rev-vdW-DF2//r²SCAN+rVV10 run on bare (110) face of tungsten, dicarbonyl(methylcyclopentadienyl)(nitrosyl)molybdenum adsorbed on a full inhibitor layer of butanethiol (bound by BuSH → C4H9* + S* + ½ H2; 2.7 per nm²), less one molecule per cell,, 1.48 nm² supercell (remark: not checked against measurements) finished: adsorption energy for molecular (undissociated) adsorption, negative if favorable = -0.88 eV
ωB97M-V//ωB97X-D3(BJ) run on gas-phase reaction CoOCl⁻ → CoO + Cl⁻ (remark: not checked against measurements) finished: 0 K dissociation energy = 3.31 eV
PBEsol ΔSCF on r²SCAN+rVV10 geometries run on TiN(111) covered by 2/3 ML O + 1/3 ML OH, both on the N sites that continue the bulk lattice, C atom (in C6H19N2Si, which has no bond to the surface; bonded to 3 H and N; C-N 1.46 Å) of reacted SiMe2(NMe2)2 (turned into C6H19N2Si (with H from the slab, with no bond to the surface)), surface coverage 1.08 nm⁻² (remark: its lab check passed, but had no case like this; an idealized termination; other products may be lower; the hole is probably overscreened in this small cell; a charge-transfer final state, so the main line may lie higher) finished: C 1s BE (vs. E_F, one-point calibration to experiment) = 287.01 eV
RPBE ΔSCF on r²SCAN+rVV10 geometries run on bare, unpassivated NiSi(010) (space group No. 62, Pnma setting, b shortest), Ta atom (in Cl3Ta; bonded to 3 Cl, and to Si and 2 Ni of the surface) of reacted TaCl5 (split into Cl3Ta (on Ni and Si) and 2 × Cl (on Si)), surface coverage 0.89 nm⁻² (remark: its lab check passed, but had no case like this; the thin slab distorts; the surface is metastable, as it has a lower form; its calibration, in a metal, may not carry over; other products may be lower; less sure for a transition metal in a compound) finished: Ta 4f7/2 BE (vs. E_F, one-point calibration to experiment) = 24.14 eV
transition-state theory on optB88-vdW//r²SCAN+rVV10 run on bare (0001) face of cobalt, tetrakis(dimethylamido)hafnium adsorbed on a full inhibitor layer of aniline (bound by aniline → C6H6N* + ½ H2; 2.0 per nm²), 1.47 nm² periodic slab, gas held at 10 Pa (remark: not checked against measurements; the inhibitors move aside, over an unknown barrier; with estimated vibrations) finished: log10(equilibrium coverage) of the molecularly adsorbed species at 250 °C, as a fraction of sites and with reactions neglected = -3.7
r²SCAN+rVV10 with HSE06 band edges run on sphalerite zinc telluride, point defect I(Te) (remark: this method missed its lab check) finished: highest stable defect charge state = 1 e, lowest stable charge state = -1 e
DD-r²SCAN run on α-aluminum oxide, point defect Y(Al), ground-state structure at each charge state q (remark: not checked against measurements) finished: (1+/0) defect level above the top of the valence band = 1.38 eV, d(E_T − E_V)/dp, +1/0 level = -9 meV/GPa, d[E_C − ε(+1/0)]/dP = 59 meV/GPa
PBEsol ΔSCF on r²SCAN+rVV10 geometries run on SiO₂ (amorphous, 4.1 surface OH per nm²), surface O atom (bonded to Si, and to Si of the adsorbate; 0.5 Å below the adsorbate-free surface's top heavy atom) beside the adsorbed product of the step O-H* + Si(nPr)(OMe)3 → O-Si(nPr)(OMe)2* + MeOH, surface coverage 0.69 nm⁻² (remark: its lab check passed, but had no case like this; one small patch, and a learned potential made the glass; the surface is metastable, as it has a lower form; the product may have lower forms) finished: O 1s XPS peak position on a binding-energy scale zeroed at the adsorbate-free surface's vacuum level and calibrated with one measured line = 538.27 eV, O 1s binding energy shift relative to the substrate peak = 0.11 eV
HISS run on monoclinic hafnia, point defect Mo(Hf), spin magnetic moments of 2 and 1 μB in charge states -2 and -3, respectively (remark: one charge is never the lowest (negative U); one charge would lose its carrier to a band; such values missed their lab check) finished: optical ionization energy (vertical) for electron detrapping from charge -3 = 1.51 eV
rev-vdW-DF2 run on dissociation step *Ru(PF₃)₅ → *Ru(PF₃)₄ + *PF₃ on I/Ru(0001) with 2.5 I atoms per nm² already on the surface, surface cell area 1.59 nm² (remark: the layer has a lower arrangement that the search missed; the search may have missed a lower arrangement of the layer; the saddle is mainly another motion than the bond's breaking; a reactant or product has no intact minimum; further bonds break past the saddle) finished: Ru-P bond length in the transition state (breaking bond) = 2.35 angstrom, abs(ν_imag) at the TS, rigid slab = 55 cm-1, net Bader charge on the adsorbate in the activated complex = -0.19 e, change in forward activation energy on including zero-point energy = -0.02 eV
r²SCAN run on indium(III) nitride (P6₃mc), P substituting for N at the I1 intrinsic stacking fault on (0001), q = 0 finished: net atomic charge of P from Bader analysis, site nearest the fault plane = -1.09 e, shortest interatomic distance from P at the site adjacent to the fault plane (closest site) = 2.437 angstrom, phosphorus Bader net charge away from the fault (bulk-like site) = -1.10 e, shortest interatomic distance to P at a site far from the fault = 2.435 angstrom, relaxation volume far from the fault = 15.9 Å3
RPBE-D3//r²SCAN+rVV10 run on aniline adsorbed on Si(100)-(2×1), with one Cl on each dimer atom, not dissociated, surface concentration 0.85E14 cm-2 (remark: not checked against measurements) finished: ΔE_ads (negative means binding) = -0.36 eV
rev-vdW-DF2//r²SCAN+rVV10 run on bare Mo(110), reaction HCOOH → CHO2* + H* (by C-H scission), 1.12 nm² cell (remark: not checked against measurements) finished: ΔE_r for forming the adsorbed products from the non-interacting reactants = -2.09 eV
r²SCAN-D4//ωB97X-D3(BJ) run on exchange reaction SiF₄(g) + Zn(C₂H₅)₂(g) → SiF₃CH₂CH₃(g) + Zn(C₂H₅)F(g) (remark: not checked against measurements) finished: ΔH of reaction at 298 K = 10.5 kJ mol⁻¹
LAK with a full core hole on r²SCAN geometries run on InGaZnO₄ in the amorphous phase, O atom (neighbours Ga at 1.83 Å (which has 4 O), Zn at 1.95 Å (4 O), In at 2.06 Å (5 O); 2.53 Å from the defect) at an O vacancy (charge 0; the missing O was bonded to 1 In and 2 Zn; nearest metals Zn at 1.9 Å, In at 1.9 Å, Zn at 2.3 Å, Ga at 2.8 Å and Ga at 3.0 Å), spectral broadening 1 eV, measured ZnO peak used as the energy calibration standard (remark: not checked against measurements; a learned potential made the glass) finished: σ_peak (O K-edge absorption, 1st of 4 peaks) = 0.71 Mb, O K-edge absorption cross section at the 2nd of 4 peaks = 0.77 Mb, σ_abs at the 3rd of 4 O K-edge peaks = 0.88 Mb, O K-edge XAS intensity at the top of peak 4 of 4 (as a cross section) = 0.36 Mb
PW6B95-D3(BJ)//ωB97X-D3(BJ) run on gas-phase ligand exchange Ru(acac)2(CO)2 + SiH2Cl2 → Ru(acac)Cl(CO)2 + SiH2ClOC(CH3)(CHC(CH3)(O)), acac: acetylacetonate (remark: not checked against measurements) finished: ΔH of reaction at 298 K = 70.8 kJ mol⁻¹